Computed values

| Compound | Symmetry | System | Method | Remark | Result | measured |
|---|---|---|---|---|---|---|
| (111̄)-oriented Ca₅N₆Si₂ surface | C2/c | - | DFT-r2SCAN | - | surface energy σ 1.12 J m-2 | - |
| ORhSc₃ | Cmcm | chlorine interstitial | DFT-r2SCAN | - | net cell magnetic moment change ΔM for one added Cl atom 0.00 μB | - |
| In₂O₉Sc₄ | P3̄c1 | - | the RPA on formation and cohesion (on r²SCAN's orbitals) | from fcc In | ΔE_f^RPA -3.16 eV atom⁻¹ | - |
| HfNb2C3 | P-3m1 | - | r²SCAN+rVV10 | - | ρ_calc 9.57 g cm⁻³; energy above the convex hull of competing phases -4 meV atom⁻¹; atomization energy per atom 8.06 eV atom⁻¹; total DOS at the Fermi energy 0.25 per eV per atom | - |
| SrNb2O4 | Pbcm | - | r²SCAN+rVV10 | - | magnetic moment 0.00 μB/atom | - |
| CsCl-type CaPd | Pm3̄m | - | DFT-r2SCAN | - | ρ_calc 5.65 g cm⁻³; energy above the convex hull of competing phases 11 meV atom⁻¹; atomization energy per atom 3.75 eV atom⁻¹; total DOS at the Fermi energy 0.33 per eV per atom | - |
| Mg2Hg2CdSe5 | I-4m2 | - | r²SCAN+rVV10 | - | magnetic moment 0.00 μB/atom | - |
| (310)-oriented L12 NbZn₃ surface | Pm3̄m | - | DFT-PBEsol | - | surface energy σ 2.29 J m-2 | - |
| Al₄Ga₂O₉ | P3̄c1 | copper interstitial | the study of a defect (r²SCAN, against HSE06's band edges, with one trapped carrier's self-interaction removed) | - | defect formation energy E_f (E_F at midgap, most favorable chemical potentials) 4.56 eV; copper interstitial defect formation energy relative to the pure element, with the Fermi level at midgap 4.56 eV | - |
| GaTeY₂ | Cmcm | - | DFT-r2SCAN | - | elastic shear modulus 42 GPa; E-modulus 105 GPa | - |
| (122)-oriented B₄Mo₃Ti₃ surface | Amm2 | - | RPBE | - | RPBE adsorption energy of O -2.176 eV | - |
| GdMo₅O₈ | P2₁/c | - | DFT-r2SCAN | - | elastic shear modulus 89 GPa; E-modulus 232 GPa | - |
| (102)-oriented Ag₂AlGaTe₄ surface | I4̄ | - | r²SCAN+rVV10 | - | surface energy σ 0.46 J m-2 | - |
| PtS₄Sc₆ | Cmcm | - | DFT-r2SCAN | - | ΔH_f -1.82 eV atom⁻¹ | - |
| Pb15NiS48 | P1 | - | r²SCAN+rVV10 | - | ρ_calc 4.79 g cm⁻³; energy above the convex hull of competing phases 95 meV atom⁻¹; atomization energy per atom 3.35 eV atom⁻¹ | - |
| CaCu5-type LaNi5 | P6/mmm | (11-21) surface | DFT-r2SCAN | - | work function 3.73 eV | LaNi5 (phase not stated): work function = 3.47 eV (1200 to 1450 K, thermionic, at maximum emission current, thermionic emission) |